Computed values

Compound & Symmetry & System & measured & Theory & Remark & ε(0) \\
\hline
Rb2MgCl2Br2 & I4/mmm & - & - & DFT (PBEsol) & - & 7.0 \\
SiGe2S6 & Fdd2 & - & - & DFT (r2SCAN) & - & 6.0 \\
ZnO (zinc oxide) & P6₃mc, #186 & - & ZnO (hexagonal, P63mc): static permittivity 8.2 & DFT (r2SCAN) & doubtful & 9.2 \\
strontium bismuth bromide Sr₃BiBr₃ & Pm3̄m, #221 & - & - & DFT (PBEsol) & - & 12.0 \\
BeO & P42/mnm & +4.5% uniaxial strain along [100], other dimensions held & unstrained BeO (P63mc): static permittivity 6.6 (microwave) & r²SCAN+D3(BJ) & - & 7.2 \\
Cs2PtCl2Br2 & Pmm2 & -3% biaxial strain in the (001) plane, other dimensions held & - & DFT (PBEsol) & - & 5.0 \\
strontium mercury fluoride Sr₂HgF₆ & Immm, #71 & - & - & DFT (r2SCAN) & - & 8.2 \\
SrTiF₆ (strontium hexafluorotitanate) & R3̄m, #166 & -1.5% biaxial strain in the (0001) plane & - & DFT (r2SCAN) & - & 13.9 \\